With rVV10, we obtain for In2SSe2 [R3m] an E_form of -0.5 eV atom⁻¹. Calculations on VNbCo6 [P-6m2] (on the lattice of VCrCo6) with HSE06 yield an electronic DOS in a window of about ±0.2 eV centered on the Fermi energy of 0.438 states/eV per atom. With r²SCAN+D3(BJ), we obtain for elemental bromine (Br) [C2/m] (P = 6 GPa) a unit-cell edge length a of 6.337 Å, a b-axis lattice constant of 3.566 Å, a unit-cell edge length c of 4.898 Å, a crystal density of 5.192 g cm⁻³, a ⟨d_NN⟩ of 2.340 Å and a shortest Br–neighbor distance in the first coordination shell of 2.340 Å. In experiments on Br (solid, Cmce) at ambient pressure, the density is 4.1 g/cm³ (solidified). Calculations on Ga3N2P [Cmc21] with PBEsol yield an E_form of -0.4 eV atom⁻¹. With PBEsol+DMFT, we obtain for MnFe4Al3 [P4/mmm] (uniaxial strain ε = -1% along [001]) a highest long-lived on-site d-electron moment in the paramagnetic (PM) phase of 1.758 Bohr magnetons and a maximum short-time (τ = 0) d-shell moment of 2.524 Bohr magnetons. With r2SCAN, we obtain for HfZr3SnO10 [R3m] an average volume per atom of 11 Å3/atom. Calculations on B2 lead monoselenide with r2SCAN (remark: doubtful) yield an electronic DOS in a window of about ±0.2 eV centered on the Fermi energy of 0.334 states/eV per atom. With HISS, we obtain for Ba2VO3 [C2/m] a total magnetic moment per atom of 0.0 μB/atom. Calculations on Hg3Cd5S7Se [P3m1] with HSE06 yield an average volume per atom of 26 Å3/atom. Calculations on Hf2PdN [Cmcm] (uniaxial strain ε = +2% along [100]) with PBEsol yield an average volume per atom of 15 Å3/atom. With PBEsol, we obtain for Mo8Sn [I4/mmm] a calculated band gap of 0.0 eV. With MS2, we obtain for ZnGaSiN3 [Cc] a calculated smallest direct gap of 3.174 eV.